Simulation summary

| Formula | System | Functional | Remark | Result |
|---|---|---|---|---|
| ClF3 on the bare RuAl(110) surface | coverage 1.00 per nm², reacted: split into Cl (on Al and Ru), F (on Al and Ru) and 2 × F (on Al), 3 Cl-F bonds opened | vdW-DF2 | - | shortest adsorbate–surface F–Al distance 1.75 Å |
| atomic F adsorbed on fluorinated α-Al2O3(1-102), with 8.2 terminal F and 8.2 bridging F per nm² | areal density of adsorbates: 0.82 nm⁻² | r²SCAN+rVV10 | the gap nearly closes, so it's sensitive to the cell and method; the clean slab may have lower forms; the surface is metastable, as it has a lower form; a bond of the surface opens | shortest adsorbate–surface F–Al distance 1.63 Å |
| AlFI3* on Al-terminated Al3Ti(110) | - | rev-vdW-DF2 | - | shortest F-Al distance (adsorbate F, surface Al) 1.94 Å; shortest I-Al distance (adsorbate I, surface Al) 3.06 Å; aluminum–fluorine bond length in the adsorbate 1.76 Å; max. Al-I bond length (adsorbate) 2.59 Å |
| Al(C2H5)3F adsorbed on Al-terminated Al3Ta(110) | - | rev-vdW-DF2 | - | shortest F-Al distance (adsorbate F, surface Al) 1.83 Å; max. Al-C bond length (adsorbate) 2.04 Å; length of the longest C-C bond within the adsorbed species 1.54 Å; aluminum–fluorine bond length in the adsorbate 1.89 Å |